First-principles data

1. Nb1 O5 Ta1 (Cm, No. 8), neutral V_O defect (site 2 of 4), 28-atom supercell, referenced to the pure elements: MACE-MPA-0+D3(BJ) (machine-learned potential) (remark: doubtful: it relaxed to a cell whose proportions differ from the given one's by over 8%) formation energy 5.47 eV